First-principles data

We ran PBE on O-site N (N_O) (2-fold site) in orthorhombic gold(III) oxide (space group No. 43) (5.56% N) and found that its lattice parameter along the a axis is 10.63 angstrom, its lattice parameter b is 12.99 angstrom, its lattice constant c is 4.050 angstrom, its ⟨d_NN⟩ (dopant site, 2-fold coordination) is 1.962 angstrom and its atomic volume change ΔΩ/Ω_0 is 0.489 %. When rock-salt GeC (space group Fm-3m) is calculated with PBE, the lattice parameter along the a axis is 4.380 angstrom, the mass density is 6.689 g/cm3, the average nearest-neighbor distance ⟨d_NN⟩ is 2.190 angstrom and the average nearest-neighbor distance around Ge (CN = 6) is 2.190 angstrom.